formula; space group; case; functional; remark; result
In2GaTe3; P-3m1; I substituting for Te (next to 6 In), 1 in 12; r2SCAN meta-GGA; -; average DOS within approximately ±0.4 eV of the Fermi level 0.404 states/eV per atom
MgZnSe2; R-3m; (10-10) surface, 6.6 Å film; r²SCAN+rVV10; -; ionisation energy 5.06 eV
rhombohedral CSi3; R-3; -; RPBE; doubtful: the cells may differ in a second way, such as a distortion that only some of them made, so their differences needn't come from the stated change; mean atomic volume 13.8 Å3/atom
alpha-MgSO4; -; neutral vacant S site (Va_S), 36-atom cell, chemical potentials of the pure elements; r2SCAN meta-GGA; -; E_f 9.90 eV
monoclinic Mg2Cd2TeSe3; C2; -; PET-OMat-S (machine-learned potential); -; mean atomic volume 30.0 Å3/atom
tetragonal PbSbO2Br; I4mm; (100) surface plane, t_film = 7.9 Å; DFT (PBE); -; "average nearest-neighbor distance ⟨dNN⟩ 2.330 Å; slab thickness d between the centres of the outermost atoms 6.293 Å; shortest interatomic distance 1.969 Å"
monoclinic Mg2Cd3HgTe6; C2; -; PBE+D3; -; "directionally averaged hole effective mass (harmonic mean) 0.227 m0; ΔE_mix vs. I-4m2 MgHg2Te3 and I-4m2 MgCd2Te3 -0.241 meV per atom"
tetragonal Ba2SrCaTi4O12; I4/mmm; -; vdW-DF-cx; doubtful: it includes the strain energy of another functional's geometry; ΔE_mix vs. P4/mmm BaSrTi2O6 and P4/mmm BaCaTi2O6 0.414 meV per atom
trigonal ordered Ga0.5Al0.5As; P3m1; neutral vacant Al site (Va_Al) (site 2 of 3), 48-atom cell, chemical potentials of the pure elements; DFT (PBE); doubtful: it includes the strain energy of another functional's geometry; E_f 3.43 eV
kotulskite (PdTe); -; (11-20) surface plane, t_film = 6.3 Å; DFT (PBE); -; work function 4.63 eV
tetragonal Mg4Cd2P2I5Cl; I4/mmm; -; PET-OMat-S (machine-learned potential); -; bulk modulus K 42 GPa
rhombohedral Zr4WC5; R-3m; neutral vacant Zr site (Va_Zr) (site 2 of 2), 30 atoms/cell; DFT (PBEsol); -; average DOS within approximately ±0.4 eV of the Fermi level 0.394 states/eV per atom